| Crystal | Symmetry | Case | Theory | Remark | Result | experimental value |
|---|---|---|---|---|---|---|
| Ni4 Ru1 Si10 | R3̄m, No. 166 | - | GFN1-xTB (tight binding) | - | volume 15.2 Å³ per atom | - |
| Al1 In1 O3 | R3m, No. 160 | - | HSE06@PBE | - | calculated band gap 2.01 eV | - |
| ferroelectric LiTaO₃ | R3c, No. 161 | -1.2% (112̄0) biaxial strain | PET-OMAD-S (machine-learned potential) | - | energy relative to the unstrained cell 2.841 meV/atom; mean in-plane stress, positive in tension -3.661 GPa | - |
| SnGeSb2Te5 | P1 | - | PBEsol | - | lattice constant a 6.082 Å; lattice constant b 7.395 Å; lattice constant c 7.432 Å; density 6.399 g/cm³; mean distance to the nearest neighbour 2.920 Å | SnGeSb2Te5 (trigonal, P-3m1): density 6.46 g/cm³ (X-ray density) |
| Se1 Te1 W1 | - | two-dimensional structure, uniaxial ΔL/L0 = -1% along the in-plane direction orthogonal to a shortest lattice vector | PBEsol | - | calculated band gap 1.40 eV | - |
| Au2 In3 Pd1 | Cmmm, No. 65 | - | PBEsol | - | formation energy -0.21 eV per atom | - |
| Hf1 N4 Si1 Zr2 | Pmm2, No. 25 | - | r2SCAN | - | density of states within about 0.2 eV of the Fermi level 0.210 states/eV per atom | - |
| Ag3Zn3CdSn | Pmm2 | +1.6% biaxial strain in the (100) plane, other dimensions held | PBEsol | doubtful: the k-mesh, or the interpolation on it, may be too coarse | density of states within about 0.2 eV of the Fermi level 0.310 states/eV per atom | - |
| ordered Ge₀.₅Si₀.₅SSe | P1, No. 1 | P1 site ordering, fraction of unlike pairs = 58% | HSE06+D3(BJ) | - | calculated band gap 2.84 eV | - |
| Ti2Nb3VN6 | P3m1 | +3% biaxial strain in the (0001) plane | PBE | - | density of states within about 0.4 eV of the Fermi level 0.569 states/eV per atom | - |
| ordered Si₀.₃₇₅Ge₀.₆₂₅ | Cm, No. 8 | +1.5% (001) biaxial strain | LDA | - | volume 21.3 Å³ per atom | - |
| cubic perovskite SrZrO₃ | - | - | PBE0@PBE | - | calculated band gap 5.91 eV | - |